Computed values

| Compound | Space group | Method | Result |
|---|---|---|---|
| monoclinic C₄H₈MnN₂O₆ | No. 15 | r2SCAN+U+rVV10 | electron effective mass along [010] 7.8 m_0; electron effective mass in a direction tilted 4 degrees from the a axis 7.9 m_0; electron effective mass at 4° from c* 15 m_0 |
| orthorhombic YCo₂Zn₃ | No. 74 | r²SCAN | maximum ρλ over the transport axes 24.2 ×10⁻¹⁶ Ω m²; spin polarization of the current 74 % |
| monoclinic V₂O₃(OH)₂ | No. 12 | r2SCAN+U+rVV10 | elastic constant C46 -3.3 GPa |
| triclinic FeV(PO₄)₂ | No. 1 | r2SCAN+U | elastic constant C24 -16.5 GPa; elastic constant C25 -0.8 GPa; elastic constant C26 -29.6 GPa; elastic constant C34 -10.7 GPa; elastic constant C35 -19.9 GPa; elastic constant C36 -4.4 GPa |
| Y6AsTe3S2 | C2/m | r2SCAN+rVV10 | reflectivity for light of wavelength 450 nm 22 %; reflectivity for light of wavelength 550 nm 33 %; reflectivity for light of wavelength 633 nm 43 %; reflectivity for light of wavelength 650 nm 45 % |
| NiPSe3 | R-3 | r2SCAN+rVV10 shifted to the HSE06 gap | calculated E_onset − E_g 0.09 eV; photon energy at which the direct absorption coefficient reaches 10 μm⁻¹ 2.56 eV; direct optical absorption coefficient α at λ = 589 nm 0.00 per μm; ideal PCE at 0.5 μm absorber thickness (direct transitions only) 12.0 % |
| Cs3Pr(PO4)2 | P-3m1 | r2SCAN shifted to the HSE06 gap | refractive index extrapolated to infinite wavelength 1.67; electronic contribution to the dielectric constant 2.79; refractive index at a wavelength of 589 nm 1.69; birefringence Δn at long wavelengths 0.019; Δn(589 nm) 0.021; constringence 59 |
| tetragonal La₂Pd₄Pt₂P | No. 139 | r²SCAN | average volume per atom 18.8 Å3/atom |